Computed values

crystal  symmetry  case  experiment  method  remark  result
ordered In₀.₁₂₅Ga₀.₈₇₅P₀.₈₇₅As₀.₁₂₅  #8  Asᵢ⁰ center, 32-atom cell, chemical potentials of the pure elements  -  DFT-r2SCAN  -  formation energy 4.13 eV
SrGa₂Al  #62  (010) slab, 10.4 Å thin film  -  DFT-r2SCAN  -  work function 3.68 eV
Pt2CuIn  I4/mmm  (100) surface, 4.0 Å film  -  HSE12s  doubtful: the k-mesh, or the interpolation on it, may be too coarse  work function 4.79 eV
Ag₅Cu₄  #107  V_Ag⁰ center (site 4 of 5), Ag-rich limit, 36-atom supercell  -  DFT-HSE06  doubtful: it includes the strain energy of another functional's geometry  formation energy 0.78 eV
Eu₂H₃Br  #164  (11-20) slab, 5.9 Å thin film  -  DFT-HSE06  -  net magnetic moment 2.33 μB per atom
Al₂S₃  #12  (100) slab, 7.4 Å thin film  bulk Al2S3 (α, P61): band gap = 4.1 eV (300 K)  GW (G0W0@r2SCAN)  -  calculated smallest direct gap 3.858 eV
RaMg2S3  Immm  (010) surface, 10.4 Å film  -  DFT-PBEsol  -  ionization potential 4.88 eV
NiSe₂O₅  #15  Fe_Ni center, substituted fraction x = 1/4  -  DFT-HSE06  -  calculated gap between filled and empty levels 3.005 eV; net spin moment of the cell 2 μB; largest spin moment on one atom 3.621 μB
CoNi₄Si₁₀  #12  V_Ni⁰ center (site 2 of 2), 45-atom host supercell  -  DFT-PBEsol  -  density of states within about 0.4 eV of the Fermi level 0.264 states/eV per atom
CuTiGe  #139  -  -  DFT-r2SCAN  -  lattice constant a 3.633 Å; lattice constant c 13.14 Å; density 7.049 g/cm³; mean distance to the nearest neighbour 2.545 Å; shortest distance between two atoms 2.520 Å
ilmenite-type ZnTiO3  R-3  Na substituting for Zn, 1 in 8  -  DFT-HSE06  doubtful: a missing or small moment may come from starting with too little spin, or none  calculated gap between filled and empty levels 0.000 eV
Ba2Sr3CaO6  C2  -  -  DFT-r2SCAN  -  energy of mixing from Sr5CaO6 and Ba5CaO6 in the C2/m structure 19.75 meV/atom
CuNO₃  #167  Ag_Cu center, substituted fraction x = 1/8  -  DFT-PBEsol  -  substitution energy 0.30 eV
ScNiAl₄  #11  -  -  r2SCAN+rVV10  -  density of states within about 0.4 eV of the Fermi level 0.300 states/eV per atom
SbAs₃Te₆  #11  P_As center (site 1 of 3), substituted fraction x = 1/12  -  r2SCAN+D3(BJ)  -  substitution energy 0.42 eV
RhPt₃  #123  -  -  DFT (LDA)  -  calculated band gap 0.00 eV
alpha-Mg₂C₃  -  -  -  AM05  -  calculated widest gap near the Fermi level 1.633 eV; calculated gap between filled and empty levels 1.633 eV
ZnAlNO  #29  (100) slab, 13.7 Å thin film  -  DFT-PBEsol  -  surface energy 1.63 J/m²
Co₅Pd  #164  (10-10) slab, 4.4 Å thin film  -  DFT-HSE06  doubtful: the cells may be in different spin or electronic states, so their differences needn't come from the stated change  net magnetic moment 1.73 μB per atom
Ag2TlAsS4  I222  (010) surface, 10.2 Å film  -  WC  -  ionization potential 5.09 eV
TaCoSi  #62  Ge_Si center, substituted fraction x = 1/8  -  DFT-r2SCAN  -  lattice constant a 6.192 Å; lattice constant b 3.642 Å; lattice constant c 6.987 Å; mean distance from the doped site to its 9 nearest neighbours 2.515 Å; change in volume per atom 0.717 %
V₃SiC  #63  N_C center, substituted fraction x = 1/6  -  MS-B86bl  -  density of states within about 0.4 eV of the Fermi level 0.600 states/eV per atom
Pd₃Au  #139  (100) slab, 3.9 Å thin film  -  DFT (LDA)  -  density of states within about 0.2 eV of the Fermi level 2.004 states/eV per atom
CaO₄Cl₂  -  V_Cl⁰ center in a sheet, 28-atom host supercell  -  optB88-vdW  -  net spin moment of the cell 1 μB; largest spin moment on one atom 0.479 μB